Calculated properties

Crystal	Space group	Case	Method	Remark	Result
ZrSbSe	Immm	(100) surface, 7.5 Å film	DFT-r2SCAN	-	surface energy 1.11 J/m²
monoclinic Mn2Pd3Ag4Au2	C2/m	-	DFT-HSE06	-	theoretical band gap 0.00 eV
monoclinic K2BaBiH	P2/m	substitutional Rb impurity at the Ba site, on 1 of 6 sublattice sites	vdW-DF-cx	doubtful: it includes the strain energy of another functional's geometry	substitution energy 0.95 eV
orthorhombic MoSi2	Pnma	substitutional Re impurity at the Mo site, doped with 25% rhenium	DFT-PBEsol	-	density of states within about 0.4 eV of the Fermi level 0.202 states/eV per atom
TiAu2Cu	P4/mmm	-	DFT-PBEsol	without LO-TO splitting	top optical phonon 208 cm⁻¹
orthorhombic Cu3NiTe2Se2	Cmm2	-	HSEsol	-	volume 22.0 Å³ per atom
trigonal TiMo3Se2Te6	P3m1	substitutional Cl impurity at the Te site (site 1 of 6), on 1 of 18 sublattice sites	DFT-HSE06	doubtful: it includes the strain energy of another functional's geometry	substitution energy 0.51 eV
trigonal MgYCuP2	P3m1	-	rMS-RPBEl	-	hole mass (harmonic mean over directions) 0.286 m_e
monoclinic Ca5Ag	C2/m	(010) slab, 7.7 Å thin film	vdW-DF2	-	theoretical band gap 0.00 eV
Hf2Zr2C2SO	P2/m	-	DFT (LDA)	-	density of states within about 0.4 eV of the Fermi level 0.287 states/eV per atom
CdHg2ZnS4	R3m	neutral S vacancy (next to 3 Cd and 1 Hg), 32-atom cell, from the pure elements	rMS-RPBEl	doubtful: it includes the strain energy of another functional's geometry	defect formation energy 1.39 eV
orthorhombic MgRhSi2	Cmcm	(010) slab, 8.9 Å thin film	HSE12s	-	density of states within about 0.2 eV of the Fermi level 0.279 states/eV per atom
monoclinic K2CdCl4	C2/m	substitutional Se impurity at the Cl site (next to 2 Cd), on 1 of 16 sublattice sites	rev-vdW-DF2	-	net spin moment of the cell 1 μB; largest spin moment on one atom 0.486 μB
Ca2PtP	Amm2	(010) surface, 8.6 Å film	HISS	-	work function 2.92 eV
CaCu3Se3	R-3	Sc substituting for Ca, 1 in 4	vdW-DF2	-	density of states within about 0.4 eV of the Fermi level 0.544 states/eV per atom
monoclinic ordered WS1.5Te0.5	C2/m	two-dimensional crystal, 1 ML	r²SCAN+D3(BJ)	doubtful	ionization potential 5.97 eV
monoclinic Sc2Ir3Rh3B4	P2/m	-	AM05	-	density of states within about 0.4 eV of the Fermi level 0.426 states/eV per atom
Ga4Se3S	Pmc21	neutral Ga vacancy (site 2 of 4), 32-atom cell	rVV10	doubtful: the moment doesn't fit the electron count, so bands are partly filled on this k-mesh	net spin moment of the cell 0.582 μB; largest spin moment on one atom 0.127 μB
Ba3AlSb2O9	P-3m1	N substituting for O (next to 2 Sb), 1 in 18	DFT-HSE06	-	density of states within about 0.4 eV of the Fermi level 0.035 states/eV per atom
HfZrMo	I4mm	(100) surface, 8.4 Å film	HSEsol	doubtful: it includes the strain energy of another functional's geometry	surface energy 2.19 J/m²
LiCl	-	thin film exposing the (110) face, thickness ≈ 12 Å	DFT-PBEsol	-	ionization potential 5.89 eV
Sc2Ir5P2	P4/mmm	neutral Ir interstitial, 36-atom cell, from the pure elements	PET-OMat-S (machine-learned potential)	-	defect formation energy 4.02 eV
orthorhombic Hf2Zr4Sn2Ge	Amm2	-	DFT-r2SCAN	-	energy of formation -0.65 eV per atom
tetragonal In3Te	P4/mmm	(110) slab, 5.6 Å thin film	DFT-PBEsol	-	work function 4.13 eV